Computed values

With r²SCAN+rVV10, we obtain for one CH4 molecule in a-SiO2 (at the top of the barrier for crossing a ring of 7 Si and 7 O at one periodic cell's bottleneck, centred 2.26 Å from the nearest atom of the undisturbed structure, closest gas–glass contact H–O 2.13 Å) (remark: a learned potential made the glass) a highest harmonic frequency of the guest (host atoms fixed) of 3360 cm⁻¹, a 2nd highest harmonic vibrational wavenumber of the guest in the rigid glass of 3190 cm⁻¹, a 3rd highest harmonic frequency of the guest (host atoms fixed) of 3180 cm⁻¹, a rigid-host harmonic frequency ω of guest mode 4 (in descending order of frequency) of 3070 cm⁻¹, a rigid-host harmonic frequency ω of guest mode 5 (in descending order of frequency) of 1580 cm⁻¹ and a rigid-host harmonic frequency ω of guest mode 6 (in descending order of frequency) of 1550 cm⁻¹.